DFT results

| crystal | space group | functional | result |
|---|---|---|---|
| RbAg2BrCl2 | P21/m, no. 11 | r2SCAN + SOC | electronic band gap at the r2SCAN+SOC level 2.32 eV |
| Y2PdIn | P4/mmm | DFT (r2SCAN) | main component Vzz of the EFG tensor at In 0.79 ×10²¹ V/m²; indium electric field gradient (EFG) asymmetry parameter 0.00; unsigned quadrupole coupling constant (QCC) of In 14.7 MHz; highest zero-field quadrupole resonance frequency of the In nuclei 2.45 MHz |
| cobalt manganite (CoMn2O4) | I41/amd, no. 141 | r2SCAN+U | occupation n_3d per Co atom 7.2; occupied Co 3d band centre relative to the VBM -3.14 eV; occupation n_3d per Mn atom 4.9; occupied Mn 3d band centre relative to the VBM -3.79 eV; occupation n_2p per O atom 5.1; occupied O 2p band centre relative to the VBM -3.91 eV |
| Ca3Y3AgS8 | R-3m, no. 166 | DFT (r2SCAN) | occupation n_4d per Ag atom 9.9; occupied Ag 4d band centre relative to the VBM -2.94 eV; occupation n_4d per Y atom 1.8; occupation n_3p per S atom 5.0; occupied S 3p band centre relative to the VBM -3.24 eV |
| YSc4Rh5 | P4/mmm, no. 123 | DFT (r2SCAN) | K0 143 GPa |
| Cs2RhAgH6 | P-3m1, no. 164 | DFT (r2SCAN) | mean Bader atomic volume of cesium 40.0 Å3; mean Bader atomic volume of rhodium 16.9 Å3; mean Bader atomic volume of silver 23.3 Å3; mean Bader atomic volume of hydrogen 10.0 Å3 |
| BiTiTaO6 | P-31c | DFT (r2SCAN) | shear modulus G 72.1 GPa; Young's modulus E 187 GPa; Poisson's ratio 0.30; ρ_calc 7.60 g/cm^3; K 147 GPa; universal elastic anisotropy (AU) 0.69 |
| Cs2PdIrO4 | Amm2, no. 38 | DFT (r2SCAN) | formation energy per atom -1.10 eV/atom |
| Sr2Ag2NiO2Se2 | I4/mmm, no. 139 | DFT (r2SCAN) | mean Ni spin magnetic moment including the spin polarization it induces 1.8 μB |
| SrIrGe2 | Cmcm, no. 63 | DFT (r2SCAN) | main component Vzz of the EFG tensor at Sr -6.50 ×10²¹ V/m²; strontium electric field gradient (EFG) asymmetry parameter 0.74; unsigned quadrupole coupling constant (QCC) of Sr 48.0 MHz; highest zero-field quadrupole resonance frequency of the Sr nuclei 7.62 MHz; main component Vzz of the EFG tensor at Ge 7.42 ×10²¹ V/m²; germanium electric field gradient (EFG) asymmetry parameter 0.53 |
| Y16Se16F15 | Pm | DFT (r2SCAN) | occupation n_4d per Y atom 1.2; occupied Y 4d band centre relative to the VBM -4.83 eV; occupation n_4p per Se atom 4.8; occupied Se 4p band centre relative to the VBM -3.66 eV; occupation n_2p per F atom 5.6; occupied F 2p band centre relative to the VBM -7.92 eV |
| Ni3Pt2Ga2 | C2/m, no. 12 | DFT (r2SCAN) | calculated band gap including spin-orbit coupling 0.00 eV |
| melilite-type Eu2P3N7 | - | hybrid DFT (HSE06) | calculated VBM–CBM gap 1.88 eV |
| La2YPd2 | P4/mbm, no. 127 | DFT (r2SCAN) | σ_abs/V for a small spherical nanoparticle in water at λ = 400–700 nm 20 μm²/μm³; σ_abs/V for a small spherical nanoparticle in water at λ = 700–1350 nm 5.4 μm²/μm³ |
| BaSrCuO3 | C2/m, no. 12 | DFT (r2SCAN) | n-type DOS effective mass 8.6 m₀; effective density of states in the conduction band at 300 K 6.4e+20 cm⁻³; separation between the lowest conduction band and the next one of the same spin 0.00 eV; effective mass of a hole (m*h) 0.77 m₀; hole DOS effective mass 5.9 m₀; NV (300 K) 3.6e+20 cm⁻³ |
| C11H14N4O9 | P21, no. 4 | r2SCAN+rVV10 | avg. Bader charge (C) 0.37 e; avg. Bader charge (H) 0.20 e; avg. Bader charge (O) -0.74 e; avg. Bader charge (N) -0.03 e |
| Zr2FeZn | P4/mmm, no. 123 | DFT (r2SCAN) | plasma energy 3.89 eV; rms Fermi velocity ⟨v_F²⟩^(1/2) 4.10 ×10⁵ m/s; ρλ 14.5 ×10⁻¹⁶ Ω m²; minimum plasma frequency 3.52 eV; maximum Drude plasma frequency 4.55 eV; product of bulk resistivity and mean free path (ρ0λ) along the optimal axis 10.5 ×10⁻¹⁶ Ω m² |
| CeAl4C4 | I4/m, no. 87 | DFT (r2SCAN) | CBM effective mass 4.10 m₀ |
| La3Mg3Ni2 | C2/m, no. 12 | DFT (r2SCAN) | unscreened plasma energy of the conduction electrons 2.70 eV; minimum unscreened ħω_p over polarizations 2.39 eV; first (lowest) plasmon energy 10.87 eV; LSPR quality factor −ε′/ε″ (λ = 633 nm) 0.18; αs (opaque sample) 41 %; visible light transmission (VLT) through a 10 nm film 28 % |
| KCeHg2Br8 | P-1, no. 2 | r2SCAN+rVV10 | net spin moment 0.08 μB/atom |
| Rh2PdIn4 | I4/mmm, no. 139 | DFT (r2SCAN) | main component Vzz of the EFG tensor at Rh 2.31 ×10²¹ V/m²; rhodium electric field gradient (EFG) asymmetry parameter 0.30; main component Vzz of the EFG tensor at Pd 5.00 ×10²¹ V/m²; palladium electric field gradient (EFG) asymmetry parameter 0.00; unsigned quadrupole coupling constant (QCC) of Pd 79.7 MHz; highest zero-field quadrupole resonance frequency of the Pd nuclei 23.9 MHz |
| cubic Laves phase ZrMo2 | - | DFT (r2SCAN) | real relative permittivity (n² − k²) at 633 nm 0.14; ε″(633 nm) 41 |
| Pt2CuZn | Fm-3m | DFT (r2SCAN) | DOS at EF 0.16 per eV per atom |
| Y3NiIn3Ge2 | P-62m, no. 189 | DFT (r2SCAN) | occupation n_5p per In atom 2.2; barycentre of the filled part of the In 5p band referenced to the Fermi energy -3.52 eV; occupation n_4s per Ge atom 1.3; barycentre of the filled part of the Ge 4s band referenced to the Fermi energy -8.99 eV; occupation n_4p per Ge atom 3.0; barycentre of the filled part of the Ge 4p band referenced to the Fermi energy -2.97 eV |
| Ca2Pt4AlGe3 | P-4m2, no. 115 | DFT (r2SCAN) | unscreened plasma energy of the conduction electrons 4.48 eV; minimum unscreened ħω_p over polarizations 2.96 eV; first (lowest) plasmon energy 15.03 eV; LSPR quality factor −ε′/ε″ (λ = 633 nm) 0.78; αs (opaque sample) 36 %; visible light transmission (VLT) through a 10 nm film 39 % |
| CsRb2K3F6 | C2/m, no. 12 | DFT (r2SCAN) | atomic volume 21.3 Å³ per atom |
| KAg2CrCl6 | R3, no. 146 | r2SCAN+U+rVV10 shifted to the HSE06 gap | direct-transition absorption onset at α = 1 × 10⁴ cm⁻¹ 2.98 eV; calculated optical absorption onset relative to Eg 0.02 eV; direct-transition absorption onset at α = 10 × 10⁴ cm⁻¹ 3.32 eV; direct contribution to the absorption coefficient at 589 nm 0.00 per μm; limiting efficiency of a 0.5-micrometre-thick solar cell based on the direct absorption spectrum 4.5 % |
| MgHf5Pd6 | Immm, no. 71 | DFT (r2SCAN) | unscreened plasma energy of the conduction electrons 3.72 eV; minimum unscreened ħω_p over polarizations 2.78 eV; first (lowest) plasmon energy 12.35 eV; LSPR quality factor −ε′/ε″ (λ = 633 nm) 0.51; αs (opaque sample) 40 %; visible light transmission (VLT) through a 10 nm film 47 % |
| Hf3FeRu4 | P4/mmm, no. 123 | DFT (r2SCAN) | real relative permittivity (n² − k²) at 633 nm 9.4; ε″(633 nm) 27 |
| C9H18S2Te | P21 | r2SCAN+rVV10 | 44 component of the elastic stiffness tensor in Voigt notation 6.5 GPa; 55 component of the elastic stiffness tensor in Voigt notation 8.3 GPa; 66 component of the elastic stiffness tensor in Voigt notation 6.3 GPa; 15 component of the elastic stiffness tensor in Voigt notation -0.3 GPa; 25 component of the elastic stiffness tensor in Voigt notation 1.7 GPa; 35 component of the elastic stiffness tensor in Voigt notation -0.2 GPa |
| Cs(NH3)OH | C2/m, no. 12 | r2SCAN+rVV10 | hole DOS effective mass 14 m₀; NV (300 K) 1.3e+21 cm⁻³; E(VB) − E(VB−1) 0.00 eV |
| V2PtC | P63/mmc | DFT (r2SCAN) | main component Vzz of the EFG tensor at V 0.54 ×10²¹ V/m²; vanadium electric field gradient (EFG) asymmetry parameter 0.00; unsigned quadrupole coupling constant (QCC) of V 0.676 MHz; highest zero-field quadrupole resonance frequency of the V nuclei 0.145 MHz; main component Vzz of the EFG tensor at C 0.07 ×10²¹ V/m²; carbon electric field gradient (EFG) asymmetry parameter 0.00 |